Sc4Zr5S9 (space group P-6m2) | r2SCAN+rVV10 | mean voltage with Li down to 0.05 V 0.25 V | capacity for Li down to 0.05 V 522 mAh/g | change of volume with Li down to 0.05 V 96 %
Sc3Cu2S3 (space group I4/mmm) | r2SCAN | mean voltage with Li down to 0.05 V 0.34 V | capacity for Li down to 0.05 V 449 mAh/g | change of volume with Li down to 0.05 V 69 %